DFT results

Q: What does r2SCAN give for an AuCl3La3(110) slab in I4132?
A: The r2SCAN molecular adsorption energy of CH4 is -0.19 eV.

Q: What does HSE06 give for O4SbSc in Cmmm?
A: The calculated Eg (direct) is 3.47 eV and the calculated band gap including spin-orbit coupling is 3.47 eV.

Task: estimate the r2SCAN+rVV10 result for CaLa2Bi2 in I4/mmm.
Answer: E_form -1.1 eV/atom

Task: estimate the r2SCAN result for an orthorhombic perovskite calcium ruthenium trioxide(121) slab.
Answer: r2SCAN molecular adsorption energy of H2 -0.38 eV

Q: What does r2SCAN give for a GaHf4N2(10-11) slab in P63/mmc?
A: The surface energy per unit area is 2.0 J m-2.

Task: estimate the r2SCAN result for a Nb3Si(150) slab in I-4.
Answer: surface energy per unit area 2.5 J m-2

Task: estimate the r2SCAN+U result for Na3MoO4 in P-1.
Answer: volume per atom 12 Å³/atom

Q: What does r2SCAN give for Ga4Rh2Sc5 in Pbam?
A: The ρ_calc is 5.91 g/cc, the energy above the lowest-energy combination of other phases is 29 meV/atom, the cohesion energy is 4.66 eV/atom and the density of states at the Fermi level is 0.53 per eV per atom.

Task: estimate the r2SCAN result for ordered Ge0.3125Si0.6875 in P1.
Answer: net magnetization 0.0 Bohr magnetons per atom

Task: estimate the r2SCAN result for Li2CuO2 in C2/m.
Answer: bulk modulus 99 GPa

Q: What does r2SCAN give for a Co3Fe2Mn(110) slab in P4/mmm (slab: large)?
A: The ΔE_N* (r2SCAN) is -1.29 eV, the ΔE_O* (r2SCAN) is -1.11 eV and the difference in adsorption energies (N minus O) at the r²SCAN level is -0.18 eV.

Task: estimate the r2SCAN+rVV10 result for Cd2Sb2Sr in P-3m1.
Answer: E_form -0.6 eV/atom